Calculated properties

compound; symmetry; case; method; calculated band-gap energy [eV]; observed
(010)-oriented aluminum niobate surface; Pbcn, no. 60; 16.9 Å film; PBE0; 4.9; -
TiS; -; (10-10) film, about 8 Å thick, with O for the outermost S; DFT (PBE); 0.0; -
AlCu; -; thin film exposing the (112̄0) face, about 8 Å thick ({110} on the underlying cubic axes); r2SCAN meta-GGA; 0.0; -
boron nitride; Fmm2, no. 42; -; HSE06@PBE; 4.6; BN (hexagonal, P63/mmc): band gap 5.8 eV (298 K)
Si₂Ge₂H; -; nanosheet; HSE06@PBE; 1.3; -
BaThTe4; C2/m; -; r2SCAN meta-GGA; 0.0; -
PtOS; P3m1, no. 156; -; HSE06@PBE; 1.3; -
(100)-oriented Ti₂CSi surface; Pmn2₁, no. 31; 4.5 Å film; DFT (PBE); 0.0; -